Relaxed structures from a DFT study of Sb on Al's site at the Sb core of the 90° Shockley partial in AlSb (F-43m)

They can include metastable forms and reference structures, such as a clean host or a free molecule. Learned potentials proposed many of the starting structures, and made any amorphous part.

The defect in the dipole's cell (Al287Sb289, charge +2), relaxed in r2SCAN:
576
Lattice="21.3824 -21.4636 0.0156 23.9224 21.4636 -0.0279 0 0 17.4789" pbc="T T T"
Sb 22.258 -18.337 0.01
Al 24.755 -17.429 0.014
Sb 24.64 -14.755 0.009
Sb 17.086 -14.74 0.011
Al 19.616 -13.845 0.013
Sb 19.569 -11.166 0.009
Sb 11.976 -11.141 0.023
Al 22.096 -10.281 0.007
Sb 22.122 -7.604 0.008
Sb 29.622 -7.619 0.001
Al 32.133 -6.761 0.022
Al 9.375 -6.671 0.017
Al 17.103 -6.686 0.002
Al 24.645 -6.713 0.005
Sb 32.192 -4.08 0.021
Sb 9.282 -3.99 0.018
Sb 17.223 -4.011 -0.002
Sb 24.759 -4.036 0.004
Al 4.178 -3.121 0.012
Al 19.789 -3.127 0.002
Al 27.282 -3.148 -0.003
Sb 20.151 -0.465 -0.001
Al 1.242 0.457 0.018
Sb 23.011 3.126 -0.002
Sb 38.624 3.084 0.006
Sb 15.625 3.263 -0.005
Al 25.541 4.045 -0.001
Al 41.147 4.047 -0.01
Al 18.122 4.083 0.001
Sb 18.199 6.736 0.008
Sb 25.679 6.717 0.001
Sb 33.358 6.852 0.037
Al 20.7 7.617 0.001
Al 28.209 7.611 0.007
Al 35.958 7.625 0.001
Sb 13.216 10.253 -0.012
Sb 20.726 10.283 0.006
Sb 28.261 10.288 0.002
Al 15.719 11.118 0.03
Al 23.227 11.188 -0.003
Al 30.791 11.183 0.016
Sb 23.19 13.863 -0.007
Sb 30.773 13.867 -0.003
Al 18.187 14.668 -0.007
Al 25.699 14.761 -0.01
Sb 25.586 17.437 -0.02
Al 20.554 18.31 -0.018
Sb 3.797 -0.453 0.083
Al 8.659 0.45 0.071
Sb 33.288 3.93 0.097
Sb 15.694 13.778 0.075
Al 34.714 -3.293 0.212
Al 15.099 0.674 0.3
Sb 35.255 -0.678 0.734
Al 12.722 0.668 1.425
Sb 37.901 -0.664 1.935
Sb 13.32 -3.894 2.026
Al 13.265 -6.599 2.122
Sb 31.329 -0.507 2.13
Al 26.445 0.455 2.119
Sb 11.937 3.173 2.064
Al 7.068 4.084 2.141
Al 9.477 7.633 2.123
Sb 18.505 -18.321 2.195
Al 21.018 -17.415 2.197
Sb 20.882 -14.744 2.194
Sb 28.368 -14.721 2.171
Al 15.786 -13.873 2.2
Al 23.395 -13.851 2.192
Sb 15.761 -11.174 2.191
Sb 23.348 -11.178 2.189
Sb 30.831 -11.179 2.169
Al 33.349 -10.361 2.183
Al 18.304 -10.274 2.198
Al 25.857 -10.278 2.19
Al 10.701 -10.227 2.218
Sb 33.338 -7.713 2.188
Sb 18.335 -7.587 2.203
Sb 25.881 -7.607 2.188
Sb 10.71 -7.517 2.2
Al 20.879 -6.704 2.195
Al 28.394 -6.73 2.184
Sb 28.488 -4.051 2.181
Sb 5.494 -3.996 2.205
Sb 21.004 -4.024 2.201
Al 38.263 -3.31 2.192
Al 30.999 -3.19 2.201
Al 8.02 -3.051 2.241
Al 15.963 -3.075 2.163
Al 23.546 -3.119 2.187
Sb 23.889 -0.451 2.17
Al 5.103 0.465 2.247
Al 19.024 0.454 2.213
Al 42.81 0.477 2.153
Sb 4.612 3.118 2.182
Sb 19.286 3.123 2.189
Sb 26.78 3.124 2.187
Al 37.288 3.929 2.2
Al 21.795 4.032 2.189
Al 29.336 4.014 2.241
Al 14.383 4.153 2.156
Sb 37.159 6.634 2.191
Sb 21.922 6.705 2.187
Sb 29.491 6.695 2.186
Sb 14.451 6.793 2.187
Al 16.964 7.608 2.194
Al 24.432 7.619 2.189
Sb 16.974 10.263 2.21
Sb 24.48 10.295 2.185
Sb 32.089 10.291 2.204
Al 19.471 11.159 2.191
Al 26.999 11.197 2.187
Sb 19.433 13.827 2.192
Sb 26.979 13.877 2.179
Al 21.924 14.74 2.18
Al 29.503 14.785 2.185
Sb 21.807 17.414 2.168
Al 24.295 18.328 2.163
Sb 23.948 21.001 2.168
Al 35.832 -6.863 2.301
Sb 16.521 -0.449 2.26
Al 32.033 7.59 2.279
Sb 35.797 -4.209 2.428
Sb 7.705 -0.378 2.409
Sb 34.678 2.974 2.495
Al 33.789 0.405 2.67
Sb 12.77 -0.408 3.961
Al 38.92 0.454 4.238
Sb 14.509 -7.519 4.341
Al 12.154 -3.012 4.267
Sb 27.578 -0.46 4.335
Sb 41.503 -0.461 4.274
Al 30.082 0.451 4.263
Sb 15.553 3.121 4.318
Al 10.74 4.126 4.275
Sb 10.723 6.778 4.298
Al 20.553 18.332 4.345
Sb 22.265 -18.333 4.382
Al 24.762 -17.426 4.382
Sb 24.635 -14.759 4.377
Sb 17.083 -14.75 4.38
Al 19.614 -13.853 4.378
Al 27.132 -13.863 4.371
Sb 11.965 -11.18 4.391
Sb 19.574 -11.176 4.376
Sb 27.079 -11.198 4.371
Al 22.1 -10.285 4.374
Al 29.583 -10.331 4.359
Al 14.496 -10.227 4.367
Sb 29.574 -7.677 4.368
Sb 22.132 -7.608 4.373
Al 32.094 -6.901 4.374
Al 17.074 -6.659 4.385
Al 24.652 -6.706 4.37
Al 9.453 -6.549 4.391
Sb 32.086 -4.264 4.364
Sb 39.488 -4.103 4.405
Sb 17.166 -3.971 4.394
Sb 24.772 -4.03 4.367
Sb 9.48 -3.818 4.392
Al 4.15 -3.134 4.379
Al 19.755 -3.11 4.382
Al 27.293 -3.135 4.363
Sb 3.791 -0.463 4.375
Sb 20.131 -0.447 4.447
Al 15.271 0.442 4.423
Al 1.263 0.466 4.356
Al 22.69 0.456 4.39
Sb 23.016 3.124 4.375
Sb 30.656 3.087 4.397
Sb 38.6 3.116 4.381
Sb 8.246 3.255 4.355
Al 18.054 4.016 4.368
Al 25.545 4.04 4.378
Al 41.142 4.038 4.351
Sb 18.168 6.687 4.377
Sb 25.695 6.719 4.367
Al 13.217 7.646 4.368
Al 20.673 7.587 4.371
Al 28.228 7.623 4.374
Al 35.883 7.576 4.383
Sb 13.209 10.292 4.374
Sb 20.712 10.257 4.371
Sb 28.287 10.311 4.366
Al 15.729 11.108 4.402
Al 23.213 11.173 4.37
Al 30.82 11.232 4.384
Sb 15.714 13.757 4.446
Sb 23.179 13.848 4.365
Sb 30.837 13.935 4.364
Al 18.187 14.69 4.385
Al 25.687 14.749 4.361
Sb 25.567 17.423 4.35
Sb 33.33 6.646 4.452
Al 34.509 -3.322 4.609
Al 33.27 3.948 4.555
Al 8.814 0.667 4.676
Sb 34.001 -0.701 5.16
Al 11.186 0.661 5.8
Sb 31.339 -0.678 6.315
Sb 11.914 3.17 6.442
Sb 30.834 -11.181 6.544
Sb 15.776 -11.148 6.547
Al 13.259 -6.602 6.547
Sb 13.312 -3.893 6.537
Al 30.95 -3.312 6.538
Sb 37.904 -0.511 6.47
Al 26.442 0.48 6.542
Al 42.786 0.462 6.466
Al 14.404 4.049 6.512
Sb 14.436 6.712 6.534
Al 9.485 7.625 6.499
Sb 26.969 13.86 6.544
Al 21.923 14.747 6.547
Al 29.491 14.761 6.544
Sb 21.808 17.425 6.533
Al 24.299 18.338 6.534
Sb 23.963 21.015 6.507
Sb 18.482 -18.333 6.566
Al 21.001 -17.428 6.567
Sb 20.871 -14.754 6.567
Sb 28.368 -14.716 6.571
Al 23.386 -13.863 6.564
Al 15.81 -13.835 6.562
Sb 23.337 -11.189 6.562
Al 18.317 -10.266 6.558
Al 25.846 -10.293 6.554
Al 33.342 -10.332 6.575
Al 10.697 -10.236 6.575
Sb 33.334 -7.681 6.585
Sb 18.35 -7.587 6.553
Sb 25.862 -7.624 6.558
Sb 10.709 -7.525 6.57
Al 35.841 -6.856 6.641
Al 28.374 -6.766 6.556
Al 20.891 -6.703 6.556
Sb 28.438 -4.1 6.556
Sb 5.47 -4.027 6.555
Sb 21.02 -4.027 6.551
Al 38.224 -3.195 6.566
Al 7.987 -3.076 6.558
Al 23.562 -3.12 6.554
Al 15.924 -3.044 6.602
Sb 23.919 -0.455 6.562
Al 4.909 0.463 6.594
Al 18.827 0.455 6.621
Sb 4.609 3.132 6.554
Sb 19.259 3.111 6.558
Sb 26.808 3.142 6.555
Al 21.779 4.019 6.555
Al 29.368 4.035 6.557
Al 37.288 4.025 6.584
Al 7.077 4.091 6.569
Sb 21.915 6.696 6.554
Sb 29.488 6.714 6.56
Sb 37.201 6.707 6.56
Al 16.941 7.583 6.562
Al 24.431 7.606 6.552
Al 32.035 7.602 6.605
Sb 16.966 10.243 6.584
Sb 24.476 10.283 6.552
Sb 32.085 10.297 6.569
Al 19.467 11.136 6.556
Al 26.996 11.181 6.552
Sb 19.442 13.801 6.555
Sb 35.811 -4.202 6.721
Sb 7.405 -0.451 6.658
Sb 34.748 3.087 6.714
Sb 16.217 -0.373 6.77
Al 35.476 0.497 7.024
Sb 11.15 -0.437 8.321
Al 11.804 -3.042 8.628
Al 39.158 0.445 8.602
Al 30.344 0.454 8.615
Al 10.75 4.108 8.638
Sb 22.263 -18.337 8.75
Sb 24.642 -14.754 8.748
Al 27.129 -13.816 8.742
Sb 19.568 -11.167 8.749
Sb 27.095 -11.154 8.741
Al 14.503 -10.259 8.736
Al 22.096 -10.278 8.747
Al 29.607 -10.286 8.728
Sb 14.541 -7.567 8.709
Sb 22.128 -7.599 8.747
Sb 29.624 -7.618 8.741
Al 17.097 -6.692 8.741
Al 24.651 -6.703 8.744
Sb 39.479 -4.131 8.723
Sb 17.222 -4.015 8.737
Sb 24.777 -4.022 8.743
Al 19.788 -3.129 8.741
Al 27.303 -3.119 8.736
Sb 20.153 -0.466 8.738
Sb 27.753 -0.456 8.661
Sb 41.663 -0.469 8.684
Al 22.68 0.462 8.724
Sb 8.306 3.128 8.725
Sb 23.02 3.126 8.737
Sb 30.691 3.112 8.71
Sb 15.621 3.263 8.735
Al 25.555 4.041 8.737
Al 41.122 4.044 8.73
Al 18.116 4.084 8.741
Sb 18.198 6.738 8.747
Sb 25.683 6.715 8.74
Sb 10.716 6.758 8.681
Al 13.221 7.603 8.718
Al 20.698 7.619 8.74
Al 28.217 7.606 8.745
Al 35.874 7.585 8.742
Sb 13.216 10.253 8.727
Sb 20.725 10.284 8.745
Sb 28.264 10.286 8.741
Al 23.226 11.19 8.736
Sb 23.19 13.865 8.732
Sb 30.773 13.865 8.736
Al 18.186 14.67 8.731
Al 25.699 14.762 8.729
Sb 25.586 17.438 8.719
Al 20.55 18.312 8.721
Al 24.759 -17.428 8.754
Sb 17.079 -14.742 8.75
Al 19.61 -13.846 8.752
Sb 11.962 -11.171 8.762
Al 32.134 -6.759 8.762
Al 9.374 -6.671 8.756
Sb 32.193 -4.08 8.762
Sb 9.282 -3.99 8.758
Al 4.178 -3.12 8.752
Sb 3.799 -0.453 8.822
Al 8.658 0.45 8.813
Al 1.243 0.457 8.757
Sb 38.595 3.089 8.752
Al 33.295 3.952 8.833
Sb 33.329 6.654 8.775
Al 15.72 11.118 8.769
Al 30.795 11.181 8.754
Sb 15.695 13.777 8.815
Al 34.714 -3.284 8.955
Al 15.097 0.674 9.04
Sb 35.25 -0.672 9.477
Al 12.72 0.668 10.166
Sb 37.898 -0.667 10.67
Sb 13.32 -3.895 10.764
Al 26.46 0.464 10.845
Sb 11.935 3.173 10.805
Sb 18.507 -18.321 10.924
Al 21.019 -17.415 10.933
Sb 20.883 -14.744 10.931
Sb 28.369 -14.721 10.911
Al 15.766 -13.882 10.934
Al 23.395 -13.851 10.93
Sb 15.756 -11.181 10.928
Sb 23.349 -11.177 10.927
Sb 30.831 -11.18 10.908
Al 33.35 -10.362 10.923
Al 18.298 -10.277 10.935
Al 25.857 -10.277 10.929
Al 10.696 -10.23 10.948
Sb 33.339 -7.714 10.927
Sb 18.335 -7.589 10.941
Sb 25.882 -7.605 10.926
Sb 10.71 -7.519 10.938
Al 20.879 -6.704 10.933
Al 28.394 -6.727 10.922
Al 13.263 -6.601 10.858
Sb 5.494 -3.995 10.944
Sb 21.008 -4.023 10.939
Sb 28.49 -4.048 10.92
Al 38.262 -3.311 10.93
Al 31 -3.185 10.941
Al 15.962 -3.076 10.9
Al 23.551 -3.116 10.923
Sb 31.338 -0.506 10.867
Sb 23.9 -0.448 10.905
Al 19.023 0.454 10.949
Al 42.809 0.476 10.887
Sb 4.613 3.117 10.922
Sb 19.282 3.123 10.925
Sb 26.825 3.128 10.909
Al 37.192 3.903 10.93
Al 21.79 4.033 10.919
Al 29.401 4.004 10.911
Al 7.069 4.084 10.882
Al 14.381 4.154 10.896
Sb 37.142 6.619 10.915
Sb 21.921 6.705 10.925
Sb 29.501 6.692 10.922
Sb 14.45 6.793 10.927
Al 9.478 7.633 10.863
Al 16.963 7.608 10.934
Al 24.433 7.619 10.923
Sb 16.974 10.263 10.949
Sb 24.48 10.296 10.923
Sb 32.091 10.278 10.938
Al 19.47 11.159 10.93
Al 26.999 11.198 10.922
Sb 19.433 13.827 10.929
Sb 26.979 13.878 10.917
Al 21.923 14.741 10.918
Al 29.502 14.786 10.921
Sb 21.806 17.414 10.905
Al 24.295 18.329 10.902
Sb 23.947 21.001 10.906
Al 35.832 -6.865 11.041
Al 8.02 -3.05 10.98
Sb 16.521 -0.45 10.997
Al 5.104 0.465 10.987
Al 32.052 7.574 10.959
Sb 7.705 -0.377 11.15
Sb 34.54 3.031 11.059
Sb 35.796 -4.211 11.166
Al 33.785 0.45 11.397
Sb 12.772 -0.409 12.7
Al 12.155 -3.011 13.005
Sb 41.506 -0.463 13.011
Al 30.081 0.451 12.992
Al 38.922 0.45 12.967
Al 10.739 4.125 13.016
Sb 10.723 6.778 13.038
Sb 22.265 -18.333 13.118
Al 24.762 -17.427 13.12
Sb 17.083 -14.75 13.11
Sb 24.634 -14.759 13.115
Al 19.614 -13.853 13.114
Al 27.132 -13.863 13.11
Sb 11.966 -11.178 13.124
Sb 19.574 -11.176 13.113
Sb 27.079 -11.198 13.11
Al 22.1 -10.285 13.112
Al 29.583 -10.33 13.098
Al 14.496 -10.226 13.102
Sb 29.574 -7.677 13.106
Sb 22.132 -7.608 13.111
Sb 14.51 -7.518 13.079
Al 32.094 -6.903 13.112
Al 17.074 -6.659 13.122
Al 24.651 -6.706 13.109
Al 9.453 -6.548 13.126
Sb 32.087 -4.266 13.101
Sb 39.491 -4.108 13.14
Sb 17.166 -3.97 13.132
Sb 24.772 -4.03 13.104
Sb 9.48 -3.817 13.131
Al 4.15 -3.134 13.118
Al 19.755 -3.109 13.118
Al 27.293 -3.135 13.101
Sb 3.79 -0.463 13.114
Sb 27.577 -0.46 13.069
Al 1.263 0.465 13.093
Al 22.69 0.456 13.12
Sb 15.553 3.12 13.057
Sb 23.015 3.124 13.1
Sb 30.648 3.089 13.126
Sb 38.6 3.114 13.077
Sb 8.246 3.255 13.096
Al 18.054 4.016 13.106
Al 25.543 4.039 13.078
Al 41.141 4.037 13.073
Sb 18.168 6.686 13.116
Sb 25.695 6.719 13.101
Al 13.217 7.645 13.108
Al 20.673 7.587 13.109
Al 28.227 7.625 13.095
Al 35.884 7.578 13.103
Sb 13.209 10.292 13.114
Sb 20.712 10.257 13.11
Sb 28.287 10.312 13.102
Al 15.729 11.107 13.142
Al 23.213 11.173 13.108
Al 30.82 11.233 13.105
Sb 23.179 13.848 13.103
Sb 30.837 13.935 13.1
Al 18.188 14.686 13.123
Al 25.687 14.749 13.099
Sb 25.566 17.423 13.089
Al 20.554 18.331 13.083
Sb 20.132 -0.447 13.183
Al 15.272 0.441 13.16
Al 33.257 3.958 13.203
Sb 33.329 6.654 13.171
Sb 15.715 13.755 13.185
Al 34.508 -3.318 13.343
Al 8.814 0.667 13.418
Sb 33.998 -0.694 13.882
Al 11.185 0.661 14.536
Sb 31.335 -0.684 15.042
Sb 37.929 -0.524 15.207
Al 42.788 0.461 15.202
Sb 11.915 3.169 15.182
Al 29.297 4.05 15.227
Al 9.484 7.625 15.238
Sb 23.965 21.014 15.246
Sb 18.481 -18.333 15.294
Al 21.001 -17.428 15.302
Sb 20.87 -14.755 15.304
Sb 28.367 -14.716 15.31
Al 23.386 -13.864 15.303
Al 15.83 -13.824 15.297
Sb 23.337 -11.19 15.301
Sb 30.834 -11.181 15.283
Sb 15.782 -11.14 15.283
Al 18.322 -10.263 15.296
Al 25.846 -10.294 15.293
Al 33.342 -10.332 15.315
Al 10.702 -10.231 15.305
Sb 33.335 -7.681 15.324
Sb 18.351 -7.584 15.291
Sb 25.861 -7.626 15.296
Sb 10.71 -7.522 15.308
Al 28.374 -6.768 15.293
Al 20.892 -6.703 15.294
Al 13.261 -6.599 15.284
Sb 28.435 -4.103 15.295
Sb 5.47 -4.028 15.294
Sb 21.016 -4.028 15.289
Sb 13.313 -3.891 15.276
Al 30.949 -3.317 15.274
Al 38.233 -3.208 15.304
Al 7.986 -3.076 15.297
Al 23.557 -3.124 15.29
Al 15.925 -3.043 15.34
Sb 23.907 -0.458 15.298
Al 4.907 0.462 15.334
Al 26.429 0.471 15.271
Sb 4.607 3.132 15.294
Sb 19.262 3.111 15.294
Sb 26.76 3.138 15.278
Sb 34.866 3.052 15.283
Al 14.406 4.048 15.252
Al 21.783 4.019 15.287
Al 37.378 4.05 15.303
Al 7.074 4.091 15.309
Sb 14.437 6.712 15.274
Sb 21.916 6.695 15.292
Sb 29.476 6.722 15.296
Sb 37.22 6.723 15.282
Al 16.942 7.582 15.302
Al 24.431 7.605 15.286
Al 32.015 7.623 15.289
Sb 16.966 10.242 15.324
Sb 24.476 10.282 15.29
Sb 32.083 10.314 15.304
Al 19.468 11.135 15.296
Al 26.996 11.181 15.287
Sb 19.442 13.8 15.295
Sb 26.968 13.859 15.283
Al 21.924 14.745 15.286
Al 29.491 14.759 15.281
Sb 21.809 17.424 15.272
Al 24.299 18.337 15.273
Al 35.841 -6.856 15.379
Sb 7.402 -0.451 15.397
Al 18.829 0.455 15.358
Sb 35.812 -4.201 15.455
Sb 16.219 -0.372 15.508
Al 35.497 0.45 15.753
Sb 11.152 -0.437 17.058
Al 30.286 0.372 17.348
Al 39.17 0.435 17.345
Sb 14.546 -7.554 17.448
Al 11.804 -3.041 17.368
Sb 27.702 -0.489 17.404
Sb 41.673 -0.471 17.425
Sb 30.394 3.036 17.446
Al 10.749 4.108 17.376
Sb 10.715 6.758 17.42
Al 27.127 -13.817 17.482
Sb 27.094 -11.155 17.481
Al 29.606 -10.287 17.467
Al 14.522 -10.243 17.475
Sb 39.483 -4.133 17.466
Al 22.678 0.461 17.464
Sb 8.305 3.129 17.464
Al 13.221 7.603 17.458
